GeSi3TaTi3 [Pmm2], neutral Ta on the Ge site, 32 atoms per supercell by r²SCAN+SOC → density of states within about 0.4 eV of the Fermi energy 0.595 states/eV per atom
Si4Ti3W [Pmm2], substitutional Sc on the Ti site (site 1 of 3), 1 in every 12 substituted by r²SCAN+rVV10 → density of states within about 0.4 eV of the Fermi energy 0.522 states/eV per atom
Ge2Ni3PtSi2 [Pm], substitutional Cu on the Ni site (site 6 of 6), doped with 8.33% copper by r²SCAN+rVV10 → density of states within about 0.4 eV of the Fermi energy 0.302 states/eV per atom
CoFeMnNi5 [P4/mmm] by r2SCAN → density of states within about 0.4 eV of the Fermi energy 0.874 states/eV per atom, spin polarisation near the Fermi level -63.70 %, largest single-site spin moment (m_max) 3.476 μ_B
C2NbTi3 [Imm2] by r2SCAN → density of states within about 0.4 eV of the Fermi energy 0.576 states/eV per atom
CuAl2-type FeZr2, substitutional Mn on the Fe site, 1 in every 8 substituted by PBEsol → density of states within about 0.4 eV of the Fermi energy 1.115 states/eV per atom
T2-B2SiV5, substitutional C on the B site, doped with 12.5% carbon by PW91 → density of states within about 0.4 eV of the Fermi energy 0.433 states/eV per atom
Al2CuRu [Cmmm] by LAK → density of states within about 0.4 eV of the Fermi energy 0.278 states/eV per atom